Calculated properties

crystal  system  functional  remark  E_segr vs the solute in its ground-state site in bulk Cu (<0 = bound) [eV]
Ti diffusion along the coincidence interface between Cu (111) and the (0001) face of β-Si₃N₄  9:1 supercell match, relative rotation 0°, with the strain (-0.3% and -0.3%) applied to Si₃N₄  DFT (r2SCAN)  this method missed its lab check; an idealized interface  -0.85
O diffusion along the Σ7 (111) twist grain boundary in fcc Cu  -  RPBE  the same calculation in r2SCAN missed its lab check  -0.66